carbon (Fd-3m, #227), substitutional Al atom next to a substitutional N atom, charge -1, spin 1/2, about Cs symmetry, nucleus: C with 3 C at 1.49 to 1.50 Å, with the most spin; PBEsol on HSE06 geometries; isotropic ¹³C hyperfine coupling constant: 141 MHz; dipolar part of the ¹³C hyperfine interaction, (A∥ − A_iso)/2: 53.6 MHz; Voronoi atomic spin population ρ: 0.452 electrons
4H-carborundum, S replacing C next to vanadium replacing Si, 4H polytype, charge +1, spin 1, on the quasi-cubic site of C and the quasi-cubic site of Si, about C3v symmetry, nucleus: C with 4 Si at 1.93 to 1.95 Å and 1 V at 2.48 Å, 2.48 Å from the atom with the most spin; r2SCAN on HSE06 geometries (remark: in a test radical the isotropic part was over 25% off the all-electron value); isotropic ¹³C hyperfine coupling constant: -0.49 MHz; dipolar part of the ¹³C hyperfine interaction, (A∥ − A_iso)/2: 0.31 MHz